Mg3Cd2S5 in C2 / r2SCAN / r2SCAN-calculated ε_inf: 4.35
CaB2O4 in C2, non-spin-polarized / r2SCAN / D_calc: 3.30 g/cm³ / energy of cohesion: 6.57 eV/atom; vs observed: CaB2O4 (calciborite, Pccn): density = 2.87 g/cm³ (single crystal, X-ray density, X-ray diffraction)
Li3NbO4 in P3121 / r2SCAN (remark: the crystal is unstable) / oxidation potential vs. Li metal: 3.44 V / reductive stability limit versus lithium metal: 1.29 V / width of the stable potential window against lithium: 2.15 V
ScNiAs in Pnma / PBE / net spin moment: 0.00 μB per atom
EuIr3Si2 in Imma / PBE / volume: 16.6 Å³/atom
HfGeBr6 in R-3 / HSE06+D3 / volume: 28.7 Å³/atom
MoKrI3 in P-6m2 / r2SCAN+rVV10 / net spin moment: 0.00 μB per atom
KCaMnO4 in Cm / r2SCAN+U / volume: 15.2 Å³/atom
MgSc2Se4 spinel / an optimally tuned hybrid (PBE-based, with a spin-orbit correction) / theoretical direct–fundamental bandgap difference (optimally tuned hybrid functional): 0.00 eV
BaPo in Fm-3m / the RPA on the volume (on PBEsol's orbitals) / equilibrium volume V0 within the random phase approximation (RPA): 44.84 Å³/atom
BaBi2 in Cmcm / r2SCAN+rVV10 / volume: 36.7 Å³/atom
CaMnP2O7 in P-1 / r2SCAN+U / enthalpy of formation: -2.78 eV/atom